DFT results

an individual Ag atom on the (100) surface of Ni was studied in RPBE, where its distance to the nearest Ni atom (at the easiest hop's saddle) equals 2.56 Å, its height above the clean surface's outermost atom (at the easiest hop's saddle) equals 2.17 Å, its Bader charge (at the easiest hop's saddle) equals 0.03 e and its magnitude of its Hirshfeld spin moment (at the easiest hop's saddle) equals 0.02 μB.